DFT results

According to DFT (PBEsol), Ra2LaSbO6 (R-3) has an enthalpy of formation of -2.63 eV/atom. According to HSE06 hybrid DFT, Mg2KGaS4 (I-42m) has an enthalpy of formation of -1.27 eV/atom. At the SevenNet-0 (machine-learned potential) level, TiWRuAl3 (Amm2) shows an enthalpy of formation of -0.50 eV/atom. At the PET-OMat-S (machine-learned potential) level, MgAl4As4Se (R3m) shows an enthalpy of formation of -0.61 eV/atom. According to SOGGA, YNi2Zn3 (P6/mmm) has an enthalpy of formation of -0.40 eV/atom. At the rev-vdW-DF2 level, Ti3VC3N (R3m) (remark: doubtful: it includes the strain energy of another functional's geometry) shows an enthalpy of formation of -1.11 eV/atom. At the DFT-LDA level, K2TeI4 (I4/mmm) shows an enthalpy of formation of -1.17 eV/atom. According to r2SCAN meta-GGA, tantalum digermanide (TaGe2) (P4/nmm) has an enthalpy of formation of -0.13 eV/atom. According to MACE-MPA-0 (machine-learned potential), SrCuNiZn2 (Cmcm) has an enthalpy of formation of -0.15 eV/atom. According to DFT (PBEsol), AgIn3As2Se2 (P-4m2) has an enthalpy of formation of -0.28 eV/atom. According to DFT (PBEsol), Ag2ZnTiS4 (I-4) has an enthalpy of formation of -0.69 eV/atom. According to r2SCAN meta-GGA, Ta2NbMo3 (P4/mmm) has an enthalpy of formation of -0.18 eV/atom. At the RPA@r2SCAN level, LaInCN2O2 (P3m1) shows an enthalpy of formation of -1.39 eV/atom. According to r2SCAN meta-GGA, Ca6Pb2NF (Fm-3m) has an enthalpy of formation of -1.41 eV/atom. At the DFT (PBEsol) level, TaRh (P4/nmm) shows an enthalpy of formation of -0.39 eV/atom. According to PET-OMat-S (machine-learned potential), Al2Co (P4/mmm) has an enthalpy of formation of -0.44 eV/atom. According to DFT-LDA, Ba3Sc4O9 (R-3m) (remark: doubtful: it includes the strain energy of another functional's geometry) has an enthalpy of formation of -3.65 eV/atom. According to vdW-DF3-opt1, Sc2AsPS8 (P1) has an enthalpy of formation of -0.98 eV/atom. At the HSE06 hybrid DFT level, Mg2Sc4Pd3Zn3 (Imm2) (remark: doubtful: it includes the strain energy of another functional's geometry) shows an enthalpy of formation of -0.65 eV/atom. At the r2SCAN meta-GGA level, ordered PbSi0.5Ge1.5 (P3m1) shows an enthalpy of formation of 0.26 eV/atom. At the optB86b-vdW level, HfAuCuZn (F-43m) shows an enthalpy of formation of -0.32 eV/atom. According to r2SCAN+D4, ordered CsBeBr1.5Cl1.5 (P1) (remark: doubtful: it includes the strain energy of another functional's geometry) has an enthalpy of formation of -1.88 eV/atom. At the MACE-MPA-0 (machine-learned potential) level, CuAlTe2 (R3m) shows an enthalpy of formation of -0.31 eV/atom. According to MS2, KNa2P (Pmmn) (remark: doubtful: it includes the strain energy of another functional's geometry) has an enthalpy of formation of -0.35 eV/atom. At the HSE06 hybrid DFT level, ZrCd2 (Fddd) shows an enthalpy of formation of 0.10 eV/atom. At the SCAN+rVV10 level, antiperovskite Y3AlC shows an enthalpy of formation of -0.57 eV/atom. According to DFT-LDA, Sc3Ir2In3 (P-62m) has an enthalpy of formation of -0.73 eV/atom. At the MS0 level, Mg3Rh3In (R-3m) (remark: doubtful: it includes the strain energy of another functional's geometry) shows an enthalpy of formation of -0.50 eV/atom. At the HSE06 hybrid DFT level, Sn5Si2C (Cmm2) shows an enthalpy of formation of 0.46 eV/atom. At the DFT (PBEsol) level, AuRhO2 (P63/mmc) shows an enthalpy of formation of -0.53 eV/atom. At the r2SCAN+SOC level, Zr3VC4 (Cmmm) shows an enthalpy of formation of -0.83 eV/atom. At the HSE06 hybrid DFT level, Pd5ZnSe (P4/mmm) (remark: doubtful: it includes the strain energy of another functional's geometry) shows an enthalpy of formation of -0.49 eV/atom.